Compound, Functional, Result
Si(111)–CH3 (ε = −2.5%), our DFT code (LDA), grafting energy E_graft 0.268 eV per site; ionization energy 3.59 eV; electron affinity (EA) 3.40 eV
⅔ CH3 + ⅓ SiH3 on Si(111) at −3% strain, our DFT code (LDA), grafting energy E_graft 0.149 eV per site; ionization energy 4.02 eV
"Si-polar (111) surface of zinc-blende SiC with a mixed monolayer (⅓ CCH, ⅔ H) under an applied strain of −2%", DFT-PBEsol, grafting energy E_graft -0.0555 eV per site
Si(111) surface with 2/3 ML of H and 1/3 ML of I at a strain of +3%, our DFT code (LDA), grafting energy E_graft -0.273 eV per site; ionization energy 5.01 eV; electron affinity (EA) 4.73 eV
⅔ H + ⅓ SH on Si(111) at −2.3% strain, DFT-PBEsol, grafting energy E_graft -0.150 eV per site
2:1 mixed CH3/CCH monolayer on −1% strained Ge(111), DFT-PBEsol, grafting energy E_graft 0.287 eV per site
Si(111) terminated with 2/3 SiH3 and 1/3 Cl under −2% strain, DFT-PBEsol, grafting energy E_graft -0.181 eV per site
Si(111) with mixed Br/H/OH termination (1/3 ML each) under −2% strain, VASP (PBE), grafting energy E_graft -0.404 eV per site; ionization energy 4.94 eV; electron affinity (EA) 4.58 eV
CN-terminated Si-face 3C-SiC(111) under −1% strain, DFT-PBEsol, grafting energy E_graft 0.352 eV per site
⅔ As + ⅓ P on Ge(111) at −0.5% strain, our DFT code (LDA), grafting energy E_graft 0.322 eV per site; ionization energy 5.22 eV; electron affinity (EA) 5.22 eV
⅔ H + ⅓ OH on the Si face of 3C-SiC(111) at +2% strain, DFT-PBEsol, grafting energy E_graft -0.257 eV per site
Ge(111) with mixed Br/OH/Sb termination (1/3 ML each) under +2.5% strain, DFT-PBEsol, grafting energy E_graft -0.432 eV per site
F on diamond (111) at +2% strain, DFT-PBEsol, grafting energy E_graft 1.22 eV per site
fluorine on the (111) silicon face of zinc-blende SiC, our DFT code (LDA), grafting energy E_graft -1.19 eV per site; ionization energy 8.41 eV
3C-SiC(111) C face with a mixed CN/P (2:1) termination at a strain of −1%, VASP (PBE), grafting energy E_graft 0.456 eV per site; ionization energy 9.94 eV; electron affinity (EA) 8.66 eV
⅔ H + ⅓ NH2 on diamond (111) at +3% strain, DFT-PBEsol, grafting energy E_graft 0.316 eV per site
⅔ H + ⅓ CN on diamond (111) at −2.5% strain, our DFT code (LDA), grafting energy E_graft 0.117 eV per site; ionization energy 7.67 eV; electron affinity (EA) 3.53 eV
⅓ CH3 + ⅓ H + ⅓ OLi on diamond (111), DFT-PBEsol, grafting energy E_graft 0.919 eV per site
C-face 3C-SiC(111) with a 1:1:1 mixed CH3/H/N termination, VASP (PBE), grafting energy E_graft -0.127 eV per site; ionization energy 4.54 eV; electron affinity (EA) 3.19 eV
silicon (111) surface strained by +1% with fluorine on two thirds of its sites and CCH on the rest, VASP (PBE), grafting energy E_graft -0.616 eV per site; ionization energy 5.04 eV; electron affinity (EA) 4.54 eV
Ge(111) surface with 2/3 ML CF3 and 1/3 ML As, DFT-PBEsol, grafting energy E_graft 0.471 eV per site
Si-terminated 3C-SiC(111) surface functionalized with ⅔ CN and ⅓ As, VASP (PBE), grafting energy E_graft 0.544 eV per site; ionization energy 9.56 eV; electron affinity (EA) 8.21 eV
"Si-terminated 3C-SiC(111) covered with 1/3 ML each of H, OLi and SH at −0.5% strain", DFT-PBEsol, grafting energy E_graft -0.864 eV per site
Ge(111) with mixed As/CN/P termination (1/3 ML each) under +0.5% strain, DFT-PBEsol, grafting energy E_graft 0.298 eV per site
Si-face 3C-SiC(111) terminated with 2/3 ML NC and 1/3 ML CF3 under +2.5% strain, VASP (PBE), grafting energy E_graft 1.22 eV per site; ionization energy 8.88 eV; electron affinity (EA) 7.68 eV
⅓ CN + ⅓ H + ⅓ OCH3 on Si(111) at −1.5% strain, VASP (PBE), grafting energy E_graft -0.205 eV per site; ionization energy 5.71 eV; electron affinity (EA) 5.27 eV
2:1 mixed CF3/CH3 monolayer on +1% strained Ge(111), DFT-PBEsol, grafting energy E_graft 0.693 eV per site
"C-polar (111) surface of zinc-blende SiC with a mixed monolayer (⅓ CF3, ⅔ H) under an applied strain of +0.8%", DFT-PBEsol, grafting energy E_graft 0.212 eV per site
"zinc-blende SiC(111) (Si face, θ_H = ⅔ ML, θ_As = ⅓ ML) under an applied strain of +1%", DFT-PBEsol, grafting energy E_graft 0.405 eV per site
CH3/H/SH-terminated Si(111) (1:1:1) at a strain of +1%, DFT-PBEsol, grafting energy E_graft -0.0353 eV per site
C-face 3C-SiC(111) terminated with 2/3 ML CN and 1/3 ML CH3 under −3% strain, our DFT code (LDA), grafting energy E_graft 0.715 eV per site; ionization energy 9.71 eV; electron affinity (EA) 8.63 eV
3C-SiC(111) Si face with a mixed CN/Sb (2:1) termination at a strain of −0.5%, our DFT code (LDA), grafting energy E_graft 0.375 eV per site; ionization energy 9.29 eV; electron affinity (EA) 8.01 eV